[HSE] monoclinic hafnium dioxide, Ti_Hf–Ba_Hf center, charge -1, spin 1/2, about C1 symmetry, nucleus: O with 1 Ti at 1.85 Å, 1 O at 2.04 Å, 1 Hf at 2.12 Å and 1 Ba at 2.51 Å, 2.04 Å from the atom with the most spin (remark: this charge is never the stable one): isotropic hyperfine interaction with the oxygen-17 nucleus = -75.2 MHz, A_dip(¹⁷O) (A∥ = A_iso + 2A_dip) = -59.3 MHz, nuclear quadrupole coupling constant of ¹⁷O = -4.81 MHz, η = 0.71, N↑ − N↓ in the atom's Voronoi cell = 0.359 electrons, s-projected spin magnetization within the atom's PAW sphere = 0.011 electrons
[PBEsol on HSE06 geometries] monoclinic zirconium oxide (P21/c, monoclinic), Y_Zr–Hf_Zr center, charge +1, spin 1, about C1 symmetry, nucleus: O with 2 Zr at 2.01 to 2.14 Å and 1 Y at 2.17 Å, 2.83 Å from the atom with the most spin: isotropic hyperfine interaction with the oxygen-17 nucleus = -2.96 MHz, A_dip(¹⁷O) (A∥ = A_iso + 2A_dip) = -4.82 MHz, nuclear quadrupole coupling constant of ¹⁷O = -1.02 MHz, N↑ − N↓ in the atom's Voronoi cell = 0.072 electrons
[PBEsol on HSE06 geometries] HfZrO4 (Pc), C on O's site next to Y on Zr's site, polar orthorhombic phase, Hf and Zr in alternate (001) planes, charge 0, spin 1/2, on the O site with 2 Hf and 1 Zr at a mean 2.11 Å, about C1 symmetry, nucleus: O with 2 Zr at 2.03 to 2.11 Å and 1 Hf at 2.24 Å, 2.75 Å from the atom with the most spin (remark: this charge is never the stable one): isotropic hyperfine interaction with the oxygen-17 nucleus = -7.62 MHz, A_dip(¹⁷O) (A∥ = A_iso + 2A_dip) = -3.45 MHz, nuclear quadrupole coupling constant of ¹⁷O = 1.19 MHz, N↑ − N↓ in the atom's Voronoi cell = 0.025 electrons
[r2SCAN on HSE06 geometries] α-aluminium oxide (R-3c, rhombohedral), N_O–Mg_Al center, charge 0, spin 1, about C1 symmetry, nucleus: O with 4 Al at 1.85 to 2.01 Å, 2.63 Å from the atom with the most spin (remark: in a test radical the isotropic part was over 25% off the all-electron value): isotropic hyperfine interaction with the oxygen-17 nucleus = -5.88 MHz, A_dip(¹⁷O) (A∥ = A_iso + 2A_dip) = -5.08 MHz
[HSE] beta-gallia (C2/m, monoclinic), Li_Ga–Cl_O center, charge 0, spin 1/2, on the Ga site with 4 O at a mean 1.84 Å and the O site with 3 Ga at a mean 1.91 Å, about C1 symmetry, nucleus: O with 3 Ga at 1.86 to 2.02 Å, 2.45 Å from the atom with the most spin: isotropic hyperfine interaction with the oxygen-17 nucleus = -39.2 MHz, A_dip(¹⁷O) (A∥ = A_iso + 2A_dip) = -27.5 MHz, nuclear quadrupole coupling constant of ¹⁷O = 2.81 MHz, η = 0.11, N↑ − N↓ in the atom's Voronoi cell = 0.157 electrons, s-projected spin magnetization within the atom's PAW sphere = 0.006 electrons
[HSE] alpha-quartz GeO2 (P3121), N on O's site next to N on O's site, charge -1, spin 1/2, about C1 symmetry, nucleus: O with 2 Ge at 1.73 to 1.77 Å, 2.91 Å from the atom with the most spin (remark: this charge is never the stable one): isotropic hyperfine interaction with the oxygen-17 nucleus = -5.05 MHz, A_dip(¹⁷O) (A∥ = A_iso + 2A_dip) = -2.81 MHz, nuclear quadrupole coupling constant of ¹⁷O = -7.77 MHz, η = 0.49, N↑ − N↓ in the atom's Voronoi cell = 0.015 electrons, s-projected spin magnetization within the atom's PAW sphere = 0.001 electrons